B19 WIr (space group Pmma), r2SCAN-optimized geometry with lattice parameters b < a < c
functional: r²SCAN + spin-orbit coupling
ballistic conductance per unit area across the (111) plane: 0.939 ×10¹⁵ S/m²

LiSrGe2 (space group Pnma), r2SCAN-optimized geometry with lattice parameters b < a < c
functional: HSE06
ballistic conductance per unit area across the (001) plane: 0.108 ×10¹⁵ S/m²
ballistic conductance per unit area across the (100) plane: 0.282 ×10¹⁵ S/m²
ballistic conductance per unit area across the (010) plane: 0.310 ×10¹⁵ S/m²
ballistic conductance per unit area across the (110) plane: 0.285 ×10¹⁵ S/m²
ballistic conductance per unit area across the (101) plane: 0.247 ×10¹⁵ S/m²
ballistic conductance per unit area across the (011) plane: 0.292 ×10¹⁵ S/m²

CaPtSi (space group Pnma), r2SCAN-optimized geometry with lattice parameters b < a < c
functional: r2SCAN
ballistic conductance per unit area across the (111) plane: 0.508 ×10¹⁵ S/m²

WAl12 (space group Im-3), r2SCAN-relaxed structure
functional: LAK
ballistic conductance per unit area across the (001) plane: 0.318 ×10¹⁵ S/m²
ballistic conductance per unit area across the (110) plane: 0.332 ×10¹⁵ S/m²
ballistic conductance per unit area across the (111) plane: 0.326 ×10¹⁵ S/m²

hexagonal ReB2 (space group P63/mmc)
functional: RPBE
remark: not checked against measurements
ballistic conductance per unit area across the (0001) plane: 0.892 ×10¹⁵ S/m²
ballistic conductance per unit area across the (10-10) plane: 0.463 ×10¹⁵ S/m²
ballistic conductance per unit area across the (11-20) plane: 0.455 ×10¹⁵ S/m²
ballistic conductance per unit area across the (10-11) plane: 0.574 ×10¹⁵ S/m²
⟨G/A⟩ in the ballistic limit, averaged over all plane normals: 0.675 ×10¹⁵ S/m²

ZrTi2Ga4 (space group I4/mmm), r2SCAN structure
functional: r2SCAN
ballistic conductance per unit area across the (001) plane: 0.743 ×10¹⁵ S/m²
ballistic conductance per unit area across the (100) plane: 0.469 ×10¹⁵ S/m²
ballistic conductance per unit area across the (110) plane: 0.444 ×10¹⁵ S/m²
ballistic conductance per unit area across the (101) plane: 0.628 ×10¹⁵ S/m²
ballistic conductance per unit area across the (111) plane: 0.585 ×10¹⁵ S/m²

Y5Si3 (space group P63/mcm), r2SCAN structure
functional: LAK
ballistic conductance per unit area across the (0001) plane: 0.197 ×10¹⁵ S/m²
ballistic conductance per unit area across the (10-10) plane: 0.159 ×10¹⁵ S/m²
ballistic conductance per unit area across the (11-20) plane: 0.159 ×10¹⁵ S/m²
ballistic conductance per unit area across the (10-11) plane: 0.191 ×10¹⁵ S/m²

NiSi (space group Pmmn), with the a axis shorter than b
functional: RPBE
remark: not checked against measurements
ballistic conductance per unit area across the (111) plane: 0.563 ×10¹⁵ S/m²
⟨G/A⟩ in the ballistic limit, averaged over all plane normals: 0.577 ×10¹⁵ S/m²

WBe12 (space group I4/mmm), r2SCAN-relaxed structure
functional: PBEsol
ballistic conductance per unit area across the (001) plane: 0.413 ×10¹⁵ S/m²
ballistic conductance per unit area across the (100) plane: 0.281 ×10¹⁵ S/m²
ballistic conductance per unit area across the (110) plane: 0.293 ×10¹⁵ S/m²
ballistic conductance per unit area across the (101) plane: 0.383 ×10¹⁵ S/m²
ballistic conductance per unit area across the (111) plane: 0.366 ×10¹⁵ S/m²

PdGa5 (space group I4/mcm), r2SCAN-relaxed structure
functional: HSE06
ballistic conductance per unit area across the (001) plane: 0.541 ×10¹⁵ S/m²
ballistic conductance per unit area across the (100) plane: 0.284 ×10¹⁵ S/m²
ballistic conductance per unit area across the (110) plane: 0.275 ×10¹⁵ S/m²
ballistic conductance per unit area across the (101) plane: 0.397 ×10¹⁵ S/m²
ballistic conductance per unit area across the (111) plane: 0.362 ×10¹⁵ S/m²

La3Pd4Ge4 (space group Immm), r2SCAN structure, axes a < b < c
functional: r²SCAN + spin-orbit coupling
ballistic conductance per unit area across the (001) plane: 0.252 ×10¹⁵ S/m²
ballistic conductance per unit area across the (100) plane: 0.511 ×10¹⁵ S/m²
ballistic conductance per unit area across the (010) plane: 0.419 ×10¹⁵ S/m²
ballistic conductance per unit area across the (110) plane: 0.471 ×10¹⁵ S/m²
ballistic conductance per unit area across the (101) plane: 0.509 ×10¹⁵ S/m²
ballistic conductance per unit area across the (011) plane: 0.417 ×10¹⁵ S/m²

LaPdIn2 (space group Cmcm), r2SCAN structure, axes a < c < b
functional: PBEsol
ballistic conductance per unit area across the (111) plane: 0.435 ×10¹⁵ S/m²

Hf2PbC (space group P63/mmc)
functional: PBEsol
remark: not checked against measurements
ballistic conductance per unit area across the (0001) plane: 0.283 ×10¹⁵ S/m²
ballistic conductance per unit area across the (10-10) plane: 0.656 ×10¹⁵ S/m²
ballistic conductance per unit area across the (11-20) plane: 0.658 ×10¹⁵ S/m²
ballistic conductance per unit area across the (10-11) plane: 0.650 ×10¹⁵ S/m²
⟨G/A⟩ in the ballistic limit, averaged over all plane normals: 0.564 ×10¹⁵ S/m²

Heusler Pd2HfAl (space group Fm-3m), r2SCAN-relaxed structure
functional: r²SCAN + spin-orbit coupling
remark: the lattice has imaginary phonons at 295 K in one or more functionals
ballistic conductance per unit area across the (001) plane: 0.571 ×10¹⁵ S/m²
ballistic conductance per unit area across the (110) plane: 0.648 ×10¹⁵ S/m²
ballistic conductance per unit area across the (111) plane: 0.697 ×10¹⁵ S/m²

YRhB4 (space group Pbam), at the r2SCAN equilibrium geometry, lattice constants ordered c < a < b
functional: HSE06
ballistic conductance per unit area across the (001) plane: 0.200 ×10¹⁵ S/m²
ballistic conductance per unit area across the (100) plane: 0.286 ×10¹⁵ S/m²
ballistic conductance per unit area across the (010) plane: 0.301 ×10¹⁵ S/m²
ballistic conductance per unit area across the (110) plane: 0.298 ×10¹⁵ S/m²
ballistic conductance per unit area across the (101) plane: 0.228 ×10¹⁵ S/m²
ballistic conductance per unit area across the (011) plane: 0.213 ×10¹⁵ S/m²

BaAg2 (space group P6/mmm), r2SCAN-relaxed structure
functional: r²SCAN + spin-orbit coupling
ballistic conductance per unit area across the (0001) plane: 0.226 ×10¹⁵ S/m²
ballistic conductance per unit area across the (10-10) plane: 0.347 ×10¹⁵ S/m²
ballistic conductance per unit area across the (11-20) plane: 0.349 ×10¹⁵ S/m²
ballistic conductance per unit area across the (10-11) plane: 0.325 ×10¹⁵ S/m²

Cu2SnTe3 (space group Imm2), r2SCAN structure, axes a < c < b
functional: r²SCAN + spin-orbit coupling
remark: without dispersion, so weakly bound layers or chains may lie too far apart; its Fermi surface is small, so slight doping could change this greatly; it has a gap, or nearly one, in some functional, so may be no metal
ballistic conductance per unit area across the (111) plane: 0.0377 ×10¹⁵ S/m²

TiRh3 (space group Pm-3m)
functional: RPBE
remark: not checked against measurements
ballistic conductance per unit area across the (001) plane: 1.06 ×10¹⁵ S/m²
ballistic conductance per unit area across the (110) plane: 1.04 ×10¹⁵ S/m²
ballistic conductance per unit area across the (111) plane: 1.06 ×10¹⁵ S/m²
⟨G/A⟩ in the ballistic limit, averaged over all plane normals: 1.05 ×10¹⁵ S/m²

KNi2In9 (space group P6/mmm), r2SCAN-relaxed structure
functional: HSE06
ballistic conductance per unit area across the (0001) plane: 0.387 ×10¹⁵ S/m²
ballistic conductance per unit area across the (10-10) plane: 0.290 ×10¹⁵ S/m²
ballistic conductance per unit area across the (11-20) plane: 0.289 ×10¹⁵ S/m²
ballistic conductance per unit area across the (10-11) plane: 0.377 ×10¹⁵ S/m²

LaPd (space group Cmcm)
functional: HSE06
remark: not checked against measurements
ballistic conductance per unit area across the (001) plane: 0.692 ×10¹⁵ S/m²
ballistic conductance per unit area across the (100) plane: 0.519 ×10¹⁵ S/m²
ballistic conductance per unit area across the (010) plane: 0.474 ×10¹⁵ S/m²
ballistic conductance per unit area across the (110) plane: 0.532 ×10¹⁵ S/m²
ballistic conductance per unit area across the (101) plane: 0.645 ×10¹⁵ S/m²
ballistic conductance per unit area across the (011) plane: 0.657 ×10¹⁵ S/m²

Heusler ScCu2In
functional: r2SCAN
remark: not checked against measurements
ballistic conductance per unit area across the (001) plane: 0.532 ×10¹⁵ S/m²
ballistic conductance per unit area across the (110) plane: 0.543 ×10¹⁵ S/m²
ballistic conductance per unit area across the (111) plane: 0.580 ×10¹⁵ S/m²
⟨G/A⟩ in the ballistic limit, averaged over all plane normals: 0.554 ×10¹⁵ S/m²

CrB-type YSi, at the r2SCAN equilibrium geometry, lattice constants ordered c < a < b
functional: LAK
ballistic conductance per unit area across the (111) plane: 0.514 ×10¹⁵ S/m²

Lu5Ge3 (space group P63/mcm), r2SCAN-relaxed structure
functional: r2SCAN
ballistic conductance per unit area across the (0001) plane: 0.227 ×10¹⁵ S/m²
ballistic conductance per unit area across the (10-10) plane: 0.178 ×10¹⁵ S/m²
ballistic conductance per unit area across the (11-20) plane: 0.180 ×10¹⁵ S/m²
ballistic conductance per unit area across the (10-11) plane: 0.214 ×10¹⁵ S/m²

antiperovskite Y3InC, r2SCAN-relaxed structure
functional: r²SCAN + spin-orbit coupling
remark: its Fermi surface is small, so slight doping could change this greatly
ballistic conductance per unit area across the (001) plane: 0.0265 ×10¹⁵ S/m²
ballistic conductance per unit area across the (110) plane: 0.0243 ×10¹⁵ S/m²
ballistic conductance per unit area across the (111) plane: 0.0249 ×10¹⁵ S/m²